DFT results

Compound, Symmetry, System, Theory, Remark, Result
monoclinic HfO2, -, "native Hf interstitial, overall spin moment 0 μB when the defect charge is +4, 1 μB when it is +3", DFT (r2SCAN), "the host also self-traps holes; such barriers missed their lab check, and real ones can be far lower", "classical hole-capture energy barrier from the crossing of the configuration-coordinate curves, initial charge +3 0.98 eV; Marcus barrier for hole capture in charge state +3 0.89 eV"
4H-SiC, "P63mc, hexagonal", "Ni interstitial, overall spin moment 1 μB when the defect charge is +1, 0 μB when it is 0", HISS, "the carrier changes its orbital on the way; from an extrapolated curve; such barriers missed their lab check, and real ones can be far lower", "classical hole-capture energy barrier from the crossing of the configuration-coordinate curves, initial charge 0 0.25 eV"
low quartz (SiO2), -, "Fe substituting for Si, overall spin moment 5 μB when the defect charge is -1, 4 μB when it is -2", DFT (r2SCAN), "such barriers missed their lab check, and real ones can be far lower", "classical barrier for electron capture at charge state -1 (configuration-coordinate diagram) 0.21 eV; Marcus electron-capture barrier, q = -1 0.20 eV"
wurtzite GaN, -, "As substituting for N, overall spin moment 1 μB when the defect charge is +1, 0 μB when it is 0", DD-r²SCAN, "from an extrapolated curve; such barriers missed their lab check, and real ones can be far lower", "classical hole-capture energy barrier from the crossing of the configuration-coordinate curves, initial charge 0 0.03 eV"
β-Si3N4, -, "Pt substituting for Si, overall spin moment 1 μB when the defect charge is -3, 0 μB when it is -4", DD-r²SCAN, "an unsure charge correction; such barriers missed their lab check, and real ones can be far lower", "classical barrier for electron capture at charge state -3 (configuration-coordinate diagram) 0.26 eV; Marcus electron-capture barrier, q = -3 0.13 eV"
Si-I, -, "substitutional Sc, overall spin moment 1 μB when the defect charge is 0, 0 μB when it is -1", hybrid DFT (HSE06), "from an extrapolated curve; such barriers missed their lab check, and real ones can be far lower", "classical hole-capture energy barrier from the crossing of the configuration-coordinate curves, initial charge -1 0.02 eV; Marcus barrier for hole capture in charge state -1 0.02 eV"
InGaZnO4, "P2/m, monoclinic", "Ir substituting for Ga, no cation disorder, net spin moment per supercell 0 μB in charge state +2 and 1 μB in charge state +1", HISS, "such barriers missed their lab check, and real ones can be far lower", "classical barrier for electron capture at charge state +2 (configuration-coordinate diagram) 0.15 eV; Marcus electron-capture barrier, q = +2 0.17 eV; classical hole-capture energy barrier from the crossing of the configuration-coordinate curves, initial charge +1 0.03 eV; Marcus barrier for hole capture in charge state +1 0.02 eV"
zinc-blende SiGe, -, "Re substituting for Si, ordered alloy, total magnetic moment 1 μB for q = 0 and 0 μB for q = -1", DD-r²SCAN, "such barriers missed their lab check, and real ones can be far lower", "classical barrier for electron capture at charge state 0 (configuration-coordinate diagram) 1.87 eV; Marcus electron-capture barrier, q = 0 2.12 eV; Marcus barrier for hole capture in charge state -1 0.79 eV"
monoclinic ZrO2, P21/c, "Ge on Zr's site, net spin 1 μB at charge -1 and 0 μB at charge -2", HISS, "one charge is never the lowest (negative U); the host also self-traps holes; such barriers missed their lab check, and real ones can be far lower", "classical hole-capture energy barrier from the crossing of the configuration-coordinate curves, initial charge -2 1.92 eV; Marcus barrier for hole capture in charge state -2 1.66 eV"